Sc3Ir2Pd (P4/mmm) by r²SCAN => V/N 17.0 Å^3/atom
Au4In2Sn (R-3m) by r²SCAN => V/N 22.1 Å^3/atom
InH2 (P1) by r2SCAN+rVV10 => V/N 17.7 Å^3/atom
SrGa6 (P4/mmm) by r²SCAN => V/N 20.9 Å^3/atom
Mg2NbPt3Bi3 (Cc) by r²SCAN => V/N 22.2 Å^3/atom
Y8Te3Se3S (R-3m) by r2SCAN+rVV10 => V/N 27.0 Å^3/atom
LaEuAu2 (P21/m) by r²SCAN => V/N 27.4 Å^3/atom
LiErF4 (I41/a) by r²SCAN => V/N 11.5 Å^3/atom